First-principles data

OFR2 run on Ba2MnAs2O8 (P-1), Sn substituting for As, 1 in 4 finished: total spin moment m_s of the cell = 9 μB, maximum local spin moment = 4.409 μB
SOGGA run on Lu3AlO6 (R-3), neutral Lu_i defect, 40 atoms/cell finished: total spin moment m_s of the cell = 1 μB, maximum local spin moment = 0.283 μB
WC run on CuC4N2H4Cl2, neutral C-on-N antisite in a sheet, 26-atom cell finished: total spin moment m_s of the cell = 1 μB, maximum local spin moment = 0.514 μB
LDA run on AuPS2, neutral S_P defect in a sheet, 32 atoms/cell (remark: doubtful: the moment doesn't fit the electron count, so bands are partly filled on this k-mesh) finished: total spin moment m_s of the cell = 0.650 μB, maximum local spin moment = 0.104 μB
r²SCAN run on Ag2FeGeSe4 (Pm), Al_Ge defect, 1/4 substitution (remark: doubtful) finished: total spin moment m_s of the cell = 0.060 μB, maximum local spin moment = 3.487 μB
PBEsol run on Ti2Mn2Rh2GaAl (P-4m2), neutral V_Ga defect, 32 atoms/cell finished: total spin moment m_s of the cell = 10.44 μB, maximum local spin moment = 2.753 μB
PBEsol run on Mg3MnO4 (Cmmm), Ni_Mn defect, 1/8 substitution finished: total spin moment m_s of the cell = 3 μB, maximum local spin moment = 4.214 μB
r²SCAN run on In2AlPAs2 (P3m1), Si_As defect (site 3 of 4), 1/16 substitution (remark: doubtful: the moment doesn't fit the electron count, so bands are partly filled on this k-mesh) finished: total spin moment m_s of the cell = 0.556 μB, maximum local spin moment = 0.107 μB
PBEsol run on BaFeTeO6 (P312), neutral V_O defect, 27 atoms/cell finished: total spin moment m_s of the cell = 8 μB, maximum local spin moment = 2.655 μB
r2SCAN+D3(BJ) run on BiSAt (P2_1/m), Te_At defect, 1/8 substitution finished: total spin moment m_s of the cell = 1 μB, maximum local spin moment = 0.316 μB
mBEEF run on MgZnSe2 (Pmc2_1), As_Se defect (site 2 of 2), 1/16 substitution finished: total spin moment m_s of the cell = 1 μB, maximum local spin moment = 0.326 μB
rVV10 run on TiSn4S5Se5 (P3m1), Br_Se defect (site 3 of 5), 1/15 substitution (remark: doubtful) finished: total spin moment m_s of the cell = 0.246 μB, maximum local spin moment = 0.040 μB
PBEsol run on FePd8 (I4/mmm), neutral V_Pd defect (next to 1 Fe and 11 Pd), 27 atoms/cell (remark: doubtful) finished: total spin moment m_s of the cell = 15.42 μB
r²SCAN run on wurtzite CdS (P63mc), Ti substituting for Cd, 5.56% Ti (remark: doubtful: the moment doesn't fit the electron count, so bands are partly filled on this k-mesh) finished: total spin moment m_s of the cell = 1.75 μB, maximum local spin moment = 1.355 μB
r²SCAN run on silica (I-42d), Fe_Si defect, 12.5% Fe-doped finished: total spin moment m_s of the cell = 4 μB, maximum local spin moment = 3.096 μB
r²SCAN run on Rb2Na3Br5 (C2/m), neutral V_Rb defect, 30 atoms/cell finished: total spin moment m_s of the cell = 1 μB, maximum local spin moment = 0.115 μB